Computed values

crystal & system & method & remark & result \\
\hline
bare Ge(100) slab with p(2×2) dimer buckling & surface Ge atom (bonded to 3 Ge, and to F of the adsorbate; 0.5 Å below the adsorbate-free surface's top heavy atom) beside reacted NF3 (split into F2N (on Ge) and F (on Ge)), adsorbate coverage of 0.78 per nm² & r2SCAN on r2SCAN+rVV10 geometries & other products may be lower & ground-state Bader charge of Ge 0.68 e; atoms-in-molecules (AIM) charge on Ge with the core vacancy present and its charge counted 0.46 e \\
hexagonal GeO$_{2}$ & Mg$_{\mathrm{Ge}}$ center, charge -2, atom: Ge with 4 O at 1.69 to 1.79 Å, 3.2 Å from the defect & r2SCAN & - & ground-state Bader charge of Ge 2.46 e; change in Ge Bader charge relative to the perfect crystal -0.06 e \\